Calculations on acetylacetone (enol) adsorbed on α-cristobalite SiO2(101) with 4.9 F per nm² (non-dissociative adsorption, θ = 0.61 nm⁻²) with r²SCAN+rVV10 yield a shortest non-bonded adsorbate O to surface Si distance of 3.27 Å.